Calculated properties

Ca2Pd2In (C2/c) was studied in r²SCAN, where its width of the hyperbolic range of photon energy equals 0.00 eV, its chroma C* equals 10, its lightness L* equals 83, its redness a* equals -1, its yellowness b* equals 10 and its least plasma energy over polarisations equals 2.53 eV.